- intermetallic Mg3ZnAl3 (0001) (P63/m), 11.7 Å film: DFT-HSE06 (remark: doubtful: it includes the strain energy of another functional's geometry) surface formation energy 0.7 J/m2
- scandium niobium boride (ScNb2B4) (Immm), (010)-oriented surface, 5.0 Å film: DFT-HSE06 (remark: doubtful: it includes the strain energy of another functional's geometry) surface formation energy 4.1 J/m2
- LiCe2O3H (100) (Immm), 6.9 Å film: SevenNet-0 (machine-learned potential) surface formation energy 0.9 J/m2
- intermetallic Ta2MoGa (110) (P4/mmm), 4.7 Å film: DFT-PBEsol surface formation energy 2.1 J/m2
- cobalt silicide (Co3Si2) (P-3m1), (0001)-oriented surface, 9.3 Å film: PET-OMat-S (machine-learned potential) surface formation energy 1.9 J/m2
- copper tin telluride (Cu2SnTe3) (Imm2), (010)-oriented surface, 6.4 Å film: PET-OMat-S (machine-learned potential) surface formation energy 0.3 J/m2
- intermetallic La2Ni2Ga (100) (Cmmm), 9.8 Å film: DFT-r2SCAN surface formation energy 1.2 J/m2
- intermetallic W5Ir4Ni (110) (P4/mmm), 7.7 Å film: PET-OMat-S (machine-learned potential) surface formation energy 3.1 J/m2
- ferrous tantalate (010) (C2/m), 3.8 Å film: DFT-HSE06 surface formation energy 0.8 J/m2
- manganese iron germanide (MnFeGe) (Pnma), (100)-oriented surface, 12.8 Å film: DFT-PBEsol surface formation energy 2.3 J/m2
- cadmium mercury oxide (Cd4HgO5) (C2/m), (100)-oriented surface, 19.3 Å film: MACE-MPA-0 (machine-learned potential) surface formation energy 1.1 J/m2
- RuRh2Pt6 (C2/m), (010) surface, 3.9 Å film: MACE-MPA-0 (machine-learned potential) surface formation energy 2.1 J/m2
- magnesium mercury zinc selenide (Mg2HgZn2Se5) (I-4m2), (100)-oriented surface, 4.1 Å film: DFT-PBEsol surface formation energy 0.3 J/m2
- intermetallic Y5NiAu4 (101) (P4/mmm), 13.8 Å film: r²SCAN+rVV10 surface formation energy 1.4 J/m2
- intermetallic MnPd10 (001) (C2/m), 5.9 Å film: PET-OMat-S (machine-learned potential) surface formation energy 1.6 J/m2
- CrNi4 (I4/m), (101) surface, 8.7 Å film: mBEEF (remark: doubtful: it includes the strain energy of another functional's geometry) surface formation energy 2.9 J/m2
- intermetallic Ba6Mg2In (100) (Fmmm), 12.1 Å film: DFT-PBEsol surface formation energy 0.4 J/m2
- intermetallic Ta5Rh4Pt (110) (P4/mmm), 8.0 Å film: DFT (LDA) (remark: doubtful: it includes the strain energy of another functional's geometry) surface formation energy 3.3 J/m2
- Y3PTe2 (10-10) (P-3m1), 10.7 Å film: DFT-PBEsol surface formation energy 1.2 J/m2
- PtBi2Se (R-3m), (11-20) surface, 5.9 Å film: TM (remark: doubtful: it includes the strain energy of another functional's geometry) surface formation energy 0.7 J/m2
- calcium copper sulfide (CaCu2S2) (P-3m1), (11-20)-oriented surface, 11.5 Å film: r²SCAN+D4 surface formation energy 0.8 J/m2
- ZnPbF6 (R-3), (10-10) surface, 7.6 Å film: DFT-PBEsol surface formation energy 0.6 J/m2
- intermetallic Sc3Co2Zn (101) (P4/mmm), 11.8 Å film: vdW-DF (remark: doubtful: it includes the strain energy of another functional's geometry) surface formation energy 1.9 J/m2
- MoNi2 (I4/mmm), (001) surface, 16.1 Å film: DFT-r2SCAN surface formation energy 2.4 J/m2